DFT results

Calculations on arsenic replacing bismuth in InBi (P4/nmm) (1/16 substitution) with MACE-MPA-0 (machine-learned potential) yield a ΔE_sub of 0.1 eV.
With rVV10, we obtain for a two-dimensional crystal of Na₂UI₆ (R3̄) (1L) a largest on-site spin moment of 2.054 μB.
Calculations on a neutral tin-on-germanium antisite defect (site 1 of 3) in Si₆Ge₅Sn (P4̄m2) (24-atom supercell) with HISS yield a theoretical largest eigenvalue gap in the neighborhood of the Fermi level of 0.922 eV and a theoretical occupied-unoccupied gap of 0.922 eV.
Calculations on a neutral platinum vacancy (next to 4 Ni, 7 Pt and 1 Si) in Pt₅Ni₂Si (Pbam) (32-atom supercell) with r2SCAN yield an average outward displacement of the defect's nearest neighbors of -0.059 angstrom and a maximum change in position of a host atom of 0.214 angstrom.
With HSE06+BSE, we obtain for Cd₂V₂O₇ (C2/m) a lowest direct exciton binding energy of 1.405 eV, a spectral position of the lowest-energy bright exciton of 3.347 eV and a RI at 589 nm (incl. excitons) of 2.165.
With r2SCAN, we obtain for Ni substituting for Cu in NbCo2Cu (Fm-3m) (1 in 8) a ΔE_sub of 0.2 eV.
Calculations on the (101) surface of MgTa4Rh5 (P4/mmm) (11.4 Å film) with HSE06 yield a theoretical bandgap of 0.0 eV.
Calculations on GaB₃N₃P(112̄0) (P3m1) (t_film = 4.3 Å) with PBEsol yield a theoretical bandgap of 0.4 eV.
With HSE06, we obtain for Pd₃Te₂(0001) (R32) (t_film = 5.3 Å) a WF of 4.7 eV.
Calculations on a neutral native sodium interstitial in Na₂CdSnO₄ (P2/m) (32-atom supercell) with BLYP+D3(BJ) yield a theoretical largest eigenvalue gap in the neighborhood of the Fermi level of 1.267 eV and a theoretical occupied-unoccupied gap of 0.000 eV.
Calculations on CaPd₄In₂Sn (R3̄m) with PBEsol yield a ΔEf of -0.6 eV/atom.
Calculations on a neutral Ga vacancy (next to 1 Ga and 1 Pt) in Y3PtGa3 (P-1) (28-atom cell) with r2SCAN yield a mean density of states in a window of roughly ±0.4 eV centred on EF of 0.641 states/eV per atom.
With HSE06, we obtain for CaBi2F8 (I4/mmm) a volume of 16 A^3/atom.
Calculations on a neutral Te vacancy in vacancy-ordered double perovskite Cs2TeBr6 (Fm-3m) (36-atom cell) with r2SCAN yield an average outward displacement of the defect's nearest neighbors of -0.387 angstrom and a maximum change in position of a host atom of 2.694 angstrom.
With HSE06, we obtain for SrMgAu₅(100) (I4̄m2) (t_film = 3.6 Å) (remark: doubtful) a mean density of states in a window of roughly ±0.2 eV centred on EF of 0.330 states/eV per atom.
With HSE06, we obtain for HfAsP(100) (P4/nmm) (t_film = 14.3 Å) a theoretical bandgap of 0.0 eV.
Calculations on a neutral P vacancy in Zr4GeP2 (P21/m) (28-atom cell) with r2SCAN yield an average outward displacement of the defect's nearest neighbors of -0.042 angstrom and a maximum change in position of a host atom of 0.249 angstrom.
With r2SCAN, we obtain for a neutral iron vacancy (next to 4 Fe and 4 Mn) in MnFe₂Al (F4̄3m) (32-atom supercell) (remark: doubtful: the cell may not be fully relaxed) a cell spin magnetic moment of 25.2 μB.
Calculations on Pt substituting for Pd in a sheet of PdF4 (1 in 4) with LDA yield a theoretical largest eigenvalue gap in the neighborhood of the Fermi level of 0.528 eV and a theoretical occupied-unoccupied gap of 0.000 eV.
With HSE06, we obtain for mercury replacing aluminum in normal spinel MgAl₂O₄ (1/16 substitution) (remark: doubtful: it includes the strain energy of another functional's geometry) a ΔE_sub of 10.6 eV.
With PBEsol, we obtain for the (10-10) surface of Fe2Co2PtNi (P-3m1) (14.0 Å film) a WF of 4.5 eV.
With r2SCAN, we obtain for TiCo₂P₂ (I4/mmm) a volume of 12 A^3/atom.
Calculations on a neutral molybdenum vacancy in MoPtNi₂ (I4/mmm) (32-atom supercell) with r2SCAN yield an average outward displacement of the defect's nearest neighbors of 0.008 angstrom and a maximum change in position of a host atom of 0.050 angstrom.
With r2SCAN, we obtain for iron replacing tungsten (next to 3 Se and 3 Te) in TaW₃Se₆Te₂ (P6̄m2) (1/9 substitution) a largest on-site spin moment of 2.814 μB.
With r2SCAN+SOC, we obtain for Ta₃Mo(010) (Immm) (t_film = 9.2 Å) a mean density of states in a window of roughly ±0.2 eV centred on EF of 1.013 states/eV per atom.
Calculations on a neutral oxygen vacancy in CsPdO₆I (P312) (27-atom supercell) with PBEsol (remark: doubtful) yield a theoretical largest eigenvalue gap in the neighborhood of the Fermi level of 0.688 eV.
With PBEsol, we obtain for Ti₄AlSb(110) (C2/m) (t_film = 6.8 Å) a mean density of states in a window of roughly ±0.2 eV centred on EF of 1.239 states/eV per atom.
Calculations on the neutral hydrogen interstitial in CsAgC₂ (P4₂/mmc) (32-atom supercell) with DD-r2SCANH yield a theoretical occupied-unoccupied gap of 2.556 eV, a cell spin magnetic moment of 1 μB and a largest on-site spin moment of 0.252 μB.
Calculations on gadolinium replacing indium in InGaO₃ II (1/6 substitution) with PBEsol yield a ΔE_sub of -4.4 eV.
Calculations on ordered CaTlSBr₀.₇₅Cl₀.₂₅ (R3m) with r2SCAN+rVV10 yield a mh* (harmonic average over directions) of 0.596 mₑ and an energy relative to the composition-weighted average of CaTlSCl and CaTlSBr in their R3m forms of 0.514 meV per atom.
Calculations on La₃Al₄GaSnO₁₄ (C2) with r2SCANh yield a theoretical bandgap of 5.6 eV.
With PBEsol, we obtain for a neutral selenium vacancy in Y₂MnSe₄ (Fd3̄m) (28-atom supercell) (remark: doubtful: the moment doesn't fit the electron count, so bands are partly filled on this k-mesh) a cell spin magnetic moment of 18.11 μB and a largest on-site spin moment of 4.210 μB.